compound  symmetry  method  shortest H–N bond length [angstrom]  N–N nearest-neighbor distance [angstrom]  shortest C–N bond length [angstrom]  shortest H–Cl bond length [angstrom]
CH4N5Cl  Cc  r2SCAN+rVV10  1.02  1.12  1.31  2.14